Simulation summary

WC predicts that Mg1 Se3 Zn2 (space group Imm2, no. 44) (+4.5% uniaxial strain along [001]) has a hole mass (harmonic mean over directions) of 0.299 m_e, an energy relative to the unstrained cell of 5.761 meV/atom and a uniaxial stress, positive in tension of 1.799 GPa.
GFN1-xTB (tight binding) predicts that anatase TiO2 (space group I41/amd) (+1% biaxial strain in the (110) plane, other dimensions held) (remark: doubtful) has a mean electron effective mass of 1.09 m_e. In experiments on unstrained TiO2 (anatase, I41/amd), the electron mass is 1 m_e (approximate).